According to HSE06 ΔSCF on r2SCAN+rVV10 geometries, a surface Ga atom (bonded to 3 As, and to N of the adsorbate; 0.4 Å below the adsorbate-free surface's top heavy atom) beside the adsorbed product of the step N2H4 → NHNH2* + H* (N2H4 dissociates at a bond to H) on pristine GaAs(110) (surface concentration Γ = 0.74 nm⁻²) (remark: its lab check passed, but had no case like this; its calibration, in a metal, may not carry over; the product may have lower forms) has a core-level Ga 2p3/2 binding energy (from the vacuum level of the adsorbate-free surface, calibrated to one measured line) of 1122.19 eV.
At the r2SCAN+rVV10 level, an anatase TiO$_{2}$ supercell of 16 formula units with 1 B and 1 Ta substituting for Ti (minimum-energy configuration among those examined, symmetry P1, at zero applied stress) (remark: not checked against measurements) shows an effective coordination number of Ta of 5.6, a largest displacement of Ta from its ideal site of 0.15 Å, a mean bond length of B of 1.379 Å, a shortest bond of B of 1.360 Å, an effective coordination number of B of 3 and a largest displacement of B from its ideal site of 1.12 Å.
At the DFT-r2SCAN level, Mg on C's site in C [Fd-3m] (net spin 3 μB at charge +1 and 2 μB at charge 0) shows a mass-weighted displacement ΔQ between the charge states (+1/0) of 0.33 amu^½ Å and a largest displacement of an atom between the charge states (+1/0) of 0.04 Å.
At the DD-r2SCAN level, a Nb-for-Mg substitution in rocksalt MgO (total magnetization (μB): 1 for q = +2, 2 for q = +1) (remark: the carrier changes its orbital on the way; such barriers missed their lab check, and real ones can be far lower) shows a Marcus capture barrier (electron capture at charge +2) of 1.35 eV and a Marcus capture barrier (hole capture at charge +1) of 1.89 eV.
According to binary-encounter-Bethe (BEB) theory on G0W0 levels//ωB97X-D3(BJ), gaseous IrOBr2 (name: dibromooxoiridium) (remark: not checked against measurements) has an electron-impact ionization rate coefficient (Maxwellian electrons, kT = 2 eV) of 4.5e-16 m³/s, an electron-impact ionization rate coefficient (Maxwellian electrons, kT = 3 eV) of 3.7e-15 m³/s, an electron-impact ionization rate coefficient (Maxwellian electrons, kT = 5 eV) of 2.3e-14 m³/s and an electron-impact ionization rate coefficient (Maxwellian electrons, kT = 10 eV) of 1.2e-13 m³/s.
According to LAK on r2SCAN geometries, an O atom (bonded to 2 In and 1 Ga; to 2 In, 1 Ga and 1 Zn without the defect; 2.20 Å from the defect) at interstitial H (charge -1; as a hydroxyl; nearest metals Zn at 2.3 Å, Ga at 2.3 Å, In at 2.5 Å, Ga at 2.8 Å and Ga at 3.0 Å) in amorphous In-Ga-Zn oxide (In:Ga:Zn = 1:4:1) (remark: such values missed their lab check; a learned potential made the glass; metals trap two of the electrons, and in HSE06 such forms are almost never as stable as charge +1) has a quadrupole coupling C_Q of ¹⁷O of 4.45 MHz.
According to r2SCAN+rVV10//rev-vdW-DF2, SiCl$_{3}$I on (110)-oriented tetragonal MoSi$_{2}$ with a mixed Mo/Si terminating layer (remark: the same calculation in rev-vdW-DF2 missed its lab check) has an adsorption energy (negative if bound) of -2.12 eV and a formation energy (against HCl(g), SiH4(g), HI(g) and H2(g)) of -5.26 eV.
At the r2SCAN ΔSCF on r2SCAN+rVV10 geometries level, a surface C atom (bonded to 3 Si, and to Zn of the adsorbate; level with the adsorbate-free surface's top heavy atom; one of 2 alike) beside reacted ZnEt2 (split into C2H5Zn (on C and Si) and C2H5 (on Si)) on adsorbate-free 4H-SiC(11$\bar{2}$0) surface (surface concentration Γ = 0.93 nm⁻²) (remark: its lab check passed, but had no case like this; other products may be lower) shows a core-level C 1s binding energy (from the vacuum level of the adsorbate-free surface, calibrated to one measured line) of 287.74 eV, a core-level C 1s binding-energy shift (relative to the substrate's own line) of -0.07 eV, an initial-state part of the C 1s shift (relative to the substrate's own line) of 0.04 eV and a final-state (screening) part of the C 1s shift (relative to the substrate's own line) of -0.11 eV.
According to DD-PBE0 on HSE06 geometries, F on O's site next to Nb on Hf's site in monoclinic HfO2 [P21/c] (charge -1, spin 1/2, on the O site with 3 Hf at a mean 2.08 Å, about C1 symmetry, nucleus: Nb with 6 O at 2.10 to 2.28 Å and 1 F at 2.24 Å, part of the defect and with the most spin) (remark: transition-metal guests' couplings missed their lab check; this charge is never the stable one; the orbital term is left out, and may be large) has an axial ⁹³Nb hyperfine coupling b (A∥ = a + 2b) of -73.3 MHz.
At the DFT-PBEsol level, the band of the Hf-O stretch of O bonded to two Al and Hf (mixed with the Al-O stretch of O bonded to two Al and Hf; one mode per cell) at the reacting site after the step O-H* + HfBr4 → O-HfBr3* + HBr on hydroxyl-terminated α-Al$_{2}$O$_{3}$(0001) (15.3 μ-OH/nm²) (lateral cell size 1.4 nm²) (remark: not checked against measurements; the product may have lower forms; rough, from few k-points) shows an infrared intensity (per cell, summed over both in-plane directions) of 380 km/mol.
At the DFT-r2SCAN level, an In atom (neighbours O at 2.10, 2.15, 2.26 and 2.49 Å; H at 2.44 Å; nearest metal Zn at 2.72 Å; 2.27 Å from the defect) with the most spin in its sphere at an O vacancy holding one H (charge 0; as H on metal; the missing O was bonded to 1 In, 1 Ga and 1 Zn; nearest metals Ga at 1.7 Å, Zn at 2.2 Å, In at 2.3 Å, Ga at 2.8 Å and Ga at 3.3 Å) in low-density amorphous InGaZnO$_{4}$ (5.53 g/cm³) (remark: a learned potential made the glass; it may ionize in a larger cell; this form is never the stable one in HSE06) shows a net s spin on the atom (in its PAW sphere) of 0.208 electrons, a net p spin on the atom (in its PAW sphere) of 0.052 electrons and a net d spin on the atom (in its PAW sphere) of 0.000 electrons.
At the harmonic transition-state theory on r2SCAN+rVV10//rev-vdW-DF2 level, the IrCl3* → IrCl2* + Cl* elementary reaction on Si-terminated IrSi ((011) facet, axes b < a < c) with an I precoverage of 8.3 per nm² (A = 1.57 nm²) (remark: the same calculation in rev-vdW-DF2 missed its lab check on clean surfaces' barriers; the layer rearranges into a higher form than its reference, and a lower one may exist; it may split as it lands; only an estimate, as no saddle converged; may be too fast, as any rise to the separated fragments isn't counted) shows a log10 of the forward rate constant in s⁻¹ (200 °C) of 9.4, a log10 of the forward rate constant in s⁻¹ (300 °C) of 10.0 and a log10 of the forward rate constant in s⁻¹ (400 °C) of 10.4.
According to r2SCAN molecular dynamics, the recoil ejection of Al from the surface of bare AlN(10$\bar{1}$0) surface (outward normal impulse on the aluminum atom, bound to the surface via 4 nitrogen neighbors and recessed 0.76 Å from the highest atom, 0.93 nm² simulation cell at 0 K) (remark: not checked against measurements) has a threshold recoil energy of 17.1 eV and a ratio of the threshold recoil energy to the frozen-atom removal energy of 1.23.
At the DFT-r2SCAN level, the Ag-P pair (Ag on Cu's site and P on Cu's site) in Cu [Fm$\bar{3}$m] (supercell of 108 sites, pair distance 4.38 Å, ideal sites 4.37 Å apart, 2 shared host neighbours) (remark: this method missed its lab check on indium's pairs in Cu and Ag) shows a binding energy (positive if they attract) of 0.000 eV.
At the DFT-r2SCAN level, a free-standing 1.16 nm thick (010) film of AlCu$_{3}$ [Pmmn] ([100] transport at 300 K, Al/Cu-terminated on both sides, 9 atomic layers, axes chosen so that a is shorter than b) (remark: not checked against measurements) shows a ballistic conductance per width of 13.7 G₀/nm, a ballistic conductance per cross-sectional area of 0.916 ×10¹⁵ S/m², a ratio to the bulk's ballistic conductance per area of 0.871 and a ratio to the bulk's conductivity (at the same constant relaxation time) of 0.925.
At the DFT-PBEsol level, Mo transport along the (11$\bar{2}$3)/[1$\bar{1}$00] symmetric tilt grain boundary in hexagonal close-packed Ru (remark: the same calculation in r2SCAN missed its lab check; may depend on the cell's width) shows an activation energy in the easiest direction minus the bulk's of -2.71 eV and an activation energy in the easiest direction minus the bulk's, plus the segregation energy of -3.09 eV.